Calculated properties

| compound | case | method | remark | result |
|---|---|---|---|---|
| the aqueous cleavage of the Si-N bond of Si(NH2)2F-NHSiH3 (a cluster model of silicon nitride) by H3PO4 | 6 further explicit waters, etchant at 1 mol/L, associative path | ωB97M-V/SMD//B3LYP-D4 | this method missed its lab check | relative Gibbs energy of intermediate 3 (adduct, 25 °C, separated reactants = 0) -58.4 kJ/mol; ΔG‡ of TS4 (H transfer) measured from the separated reactants at 25 °C -56.1 kJ/mol; free energy ΔG of the fourth reaction intermediate referenced to infinitely separated reactants (adduct, 25 °C) -70.8 kJ/mol; Gibbs free energy at 25 °C of adduct intermediate Int5 referenced to the infinitely separated reactants -109.1 kJ/mol; G(TS6, Si-N breaking) − G(separated reactants) at 25 °C -78.2 kJ/mol; relative free energy of the product complex (PC) at 25 °C, with the sum of the isolated reactants set to zero -99.1 kJ/mol |
| H3PO4-assisted hydrolysis of the Si–N bond in the silicon nitride cluster model Si(NHSiH3)2(OH)-NHSiH3 in aqueous solution | 3 further explicit waters, etchant at 1 mol/L, associative path | r2SCAN-D4/SMD//B3LYP-D4 | this method missed its lab check | relative Gibbs energy of intermediate 3 (adduct, 25 °C, separated reactants = 0) 25.2 kJ/mol; free energy of TS4 (2 hydrogen transfers) relative to the isolated reactants at 25 °C 21.5 kJ/mol; free energy ΔG of the fourth reaction intermediate referenced to infinitely separated reactants (adduct, 25 °C) 15.9 kJ/mol; Gibbs free energy at 25 °C of adduct intermediate Int5 referenced to the infinitely separated reactants 3.2 kJ/mol; G(TS6, Si-N breaking) − G(separated reactants) at 25 °C 21.4 kJ/mol; relative free energy of the product complex (PC) at 25 °C, with the sum of the isolated reactants set to zero -25.2 kJ/mol |
| the aqueous cleavage of the Zr-O bond of Zr(OH)3-OSi(OH)3 (a cluster model of a silicate of Zr) by HF2⁻ | 3 further explicit waters, etchant at 1 mol/L, a path on which the metal first binds the new group | r2SCAN-D4/SMD//B3LYP-D4 | this method missed its lab check; includes the metal's uptake of water; the metal may hold too few waters; forms with a further bridge, which can be much lower, were left out | relative Gibbs energy of IM3 (bond unbroken, new non-aqua ligand on the metal center, separated reactants = 0, 25 °C) -84.2 kJ/mol; relative Gibbs energy of TS4 (Zr-O bond breaking, 25 °C, separated reactants set to zero) -64.7 kJ/mol; relative free energy of the product complex (PC) at 25 °C, with the sum of the isolated reactants set to zero -89.0 kJ/mol |
| the aqueous cleavage of the Si-N bond of Si(NH2)3-NHSiH3 (a cluster model of silicon nitride) by H3PO4 | 3 further explicit waters, etchant at 1 mol/L, associative path | ωB97M-V/SMD//B3LYP-D4 | this method missed its lab check | relative Gibbs energy of intermediate 3 (adduct, 25 °C, separated reactants = 0) -27.1 kJ/mol; free energy of TS4 (2 hydrogen transfers) relative to the isolated reactants at 25 °C -13.7 kJ/mol; free energy ΔG of the fourth reaction intermediate referenced to infinitely separated reactants (adduct, 25 °C) -46.8 kJ/mol; G_rel of the 5th TS (Si-N bond scission, T = 25 °C, referenced to separated reactants) -25.9 kJ/mol; relative free energy of the product complex (PC) at 25 °C, with the sum of the isolated reactants set to zero -94.6 kJ/mol |
| aqueous cleavage of the Ge-O bond of Ge(OH)3-OSiH3 (a cluster model of SiGe's oxide) by two HF | 3 further explicit waters, etchant at 1 mol/L, its parts already together, associative path | PBE0-D3(BJ)/SMD//B3LYP-D4 | this method missed its lab check | relative Gibbs energy of intermediate 3 (adduct, 25 °C, separated reactants = 0) 26.2 kJ/mol; ΔG‡ of TS4 (H transfer) measured from the separated reactants at 25 °C 38.4 kJ/mol; free energy ΔG of the fourth reaction intermediate referenced to infinitely separated reactants (adduct, 25 °C) 31.7 kJ/mol; G_rel of the 5th TS (Ge-O bond scission, T = 25 °C, referenced to separated reactants) 38.4 kJ/mol; relative free energy of the product complex (PC) at 25 °C, with the sum of the isolated reactants set to zero 8.0 kJ/mol |
| hydrolysis of the Si-Si bond in Si(OH)3-SiH3 (a cluster model of silicon) in aqueous solution | 2 further explicit waters, in pure water, associative path | DLPNO-CCSD(T)/CBS//B3LYP-D4 plus ωB97M-V/SMD solvation | this method missed its lab check; a structure keeps a stray imaginary mode | G(Int3) − G(separated reactants) at 25 °C (Int3: bond cleaved, new group on the centre) 102.5 kJ/mol |
| bond-breaking attack by aqueous H2O2, whose O–O bond stays intact, on the Y–O bond of the Y-silicate model cluster Y(OH)2(H2O)–OSi(OH)3 | 3 further explicit waters, etchant at 1 mol/L, a path on which the metal first binds the new group | r2SCAN-D4/SMD//B3LYP-D4 | this method missed its lab check; includes the metal's uptake of water; the metal may hold too few waters; forms with a further bridge, which can be much lower, were left out | relative Gibbs energy of IM3 (bond unbroken, new non-aqua ligand on the metal center, separated reactants = 0, 25 °C) -48.7 kJ/mol; relative Gibbs energy of TS4 (Y-O bond breaking, 25 °C, separated reactants set to zero) -23.8 kJ/mol; relative free energy of the product complex (PC) at 25 °C, with the sum of the isolated reactants set to zero -47.6 kJ/mol |
| aqueous scission of the silicon–oxygen bond in Si(OH)3-OSi(OH)3 (a molecular model for SiO2) by HF in the presence of H3O⁺ | 3 further explicit waters, etchant at 1 mol/L, its parts already together, associative path | ωB97M-V/SMD//B3LYP-D4 | this method missed its lab check | relative Gibbs energy of intermediate 3 (adduct, 25 °C, separated reactants = 0) 33.5 kJ/mol; relative free energy of the product complex (PC) at 25 °C, with the sum of the isolated reactants set to zero 9.7 kJ/mol |
| Si-N bond breaking by H3PO4(aq) in SiCN modeled as a Si(NH2)3-NHCH3 cluster | 3 further explicit waters, etchant at 1 mol/L, associative path | ωB97M-V/SMD//B3LYP-D4 | this method missed its lab check | relative Gibbs energy of intermediate 3 (adduct, 25 °C, separated reactants = 0) -85.7 kJ/mol; relative Gibbs energy of TS4 (Si-N bond breaking, 25 °C, separated reactants set to zero) -44.1 kJ/mol; relative free energy of the product complex (PC) at 25 °C, with the sum of the isolated reactants set to zero -145.0 kJ/mol |
| the aqueous cleavage of the Si-N bond of SiF3-NHSiH3 (a cluster model of silicon nitride) by H3PO4 | 3 further explicit waters, etchant at 1 mol/L, associative path | ωB97M-V/SMD//B3LYP-D4 | this method missed its lab check | relative Gibbs energy of intermediate 3 (adduct, 25 °C, separated reactants = 0) -35.3 kJ/mol; Gibbs energy of the fourth transition state relative to the separated reactants (Si-N breaks and 3 H transfers, 25 °C) 8.6 kJ/mol; relative free energy of the product complex (PC) at 25 °C, with the sum of the isolated reactants set to zero -44.5 kJ/mol |
| aqueous cleavage of the Sn-O bond of Sn(OH)3-OGa(OH)2(H2O) (a cluster model of an oxide of In, Ga, Zn or Sn, such as IGZO or ITO) by H2O2 (keeping its O-O bond) | 3 further explicit waters, etchant at 1 mol/L, a path on which the metal first binds the new group | ωB97M-V/SMD//B3LYP-D4 | this method missed its lab check; includes the metal's uptake of water; the metal may hold too few waters; forms with a further bridge, which can be much lower, were left out | relative Gibbs energy of IM3 (bond unbroken, new non-aqua ligand on the metal center, separated reactants = 0, 25 °C) -15.5 kJ/mol; relative Gibbs energy of TS4 (Sn-O bond breaking, 25 °C, separated reactants set to zero) -12.6 kJ/mol; relative free energy of the product complex (PC) at 25 °C, with the sum of the isolated reactants set to zero -17.4 kJ/mol |
| hydrolytic scission of the Si–N linkage of Si(NH2)2(OH)-NHSiH3, a molecular model of silicon nitride, facilitated by 1,2-diaminoethane in aqueous medium | 3 further explicit waters, etchant at 1 mol/L, associative path | ωB97M-V/C-PCM//B3LYP-D4 | this method missed its lab check | relative Gibbs energy of intermediate 3 (adduct, 25 °C, separated reactants = 0) 26.5 kJ/mol; relative Gibbs energy of TS4 (Si-N bond breaking, 25 °C, separated reactants set to zero) 36.7 kJ/mol; relative free energy of the product complex (PC) at 25 °C, with the sum of the isolated reactants set to zero -15.0 kJ/mol |